Simulation summary

RbScAu2Sb2 (space group P-3m1) by r²SCAN+rVV10 -> mean atoms-in-molecules (AIM) charge on Rb 0.75 e, mean atoms-in-molecules (AIM) charge on Sc 1.68 e, mean atoms-in-molecules (AIM) charge on Au -0.98 e, mean atoms-in-molecules (AIM) charge on Sb -0.23 e
La(H₂PO₂)₃·H₂O (space group P1̄, #2) by r²SCAN+rVV10 shifted to the HSE06 gap -> threshold energy for direct absorption of 1 per micrometer 6.95 eV, calculated onset–gap separation (E_onset − E_gap) 0.07 eV, threshold energy for direct absorption of 10 per micrometer 7.37 eV, α at 589 nm (direct transitions only) 0.00 per μm, limiting efficiency of a 0.5-micrometre-thick solar cell based on the direct absorption spectrum 0.0 %
Co₂Zn₃Ga₇ (space group C2/c, #15) by DFT-r2SCAN -> occupation n_3d per Co atom 8.1, Co 3d-band center vs. EF (occupied states) -2.11 eV, occupation n_3d per Zn atom 10, Zn 3d-band center vs. EF (occupied states) -7.76 eV, occupation n_4s per Ga atom 1.2, Ga 4s-band center vs. EF (occupied states) -6.78 eV
SrSnCl₄ (space group I4̄m2, #119) by r²SCAN+rVV10 -> ab-plane hole mass 0.22 m_e
Ba₅MgIn₂ (space group I4/mcm, #140) by DFT-r2SCAN -> avg. Bader vol. (Ba) 40.1 Å³, avg. Bader vol. (Mg) 70.5 Å³, avg. Bader vol. (In) 56.3 Å³
La₂Pt₄P₃ (space group I4̄m2, #119) by DFT-r2SCAN -> elastic tensor component C11 240 GPa, elastic tensor component C12 102 GPa, elastic tensor component C13 103 GPa, elastic tensor component C33 254 GPa, elastic tensor component C44 50.1 GPa, elastic tensor component C66 32.9 GPa
LaRh(BO₃)₂ (space group R3̄, #148) by DFT-r2SCAN -> occupation n_2p per B atom 1.0, band center ε_2p − E_VBM of occupied B states -5.85 eV, occupation n_2p per O atom 4.9, band center ε_2p − E_VBM of occupied O states -4.28 eV
GeRuS (space group Pmn21) by DFT-HSE06 -> calculated band-gap energy 1.41 eV
AgTeAt (space group C2/m) by DFT-HSE06 -> calculated band-gap energy 0.75 eV
Zr2Rh5Sb (space group Pbam) by DFT-r2SCAN -> magnitude of CQ(Sb) 128 MHz, maximum antimony nuclear quadrupole resonance (NQR) frequency 35.6 MHz
Rh₂ZrIn (space group Fm3̄m, #225) by DFT-r2SCAN -> Rh 4d partial density of states at the Fermi level per eV per Rh atom 0.82, Zr 4d partial density of states at the Fermi level per eV per Zr atom 0.55, In 5s partial density of states at the Fermi level per eV per In atom 0.025, In 5p partial density of states at the Fermi level per eV per In atom 0.43
cuspidine-type Nd₄Ga₂O₉ by DFT-r2SCAN -> Pugh ratio (K/G) 2.33, longitudinal sound velocity 5.66 km/s, S-wave velocity VS 2.96 km/s, Debye sound velocity vD 3.31 km/s, Debye temp. 395 K, minimum lattice contribution to the thermal conductivity 1.0 W m⁻¹ K⁻¹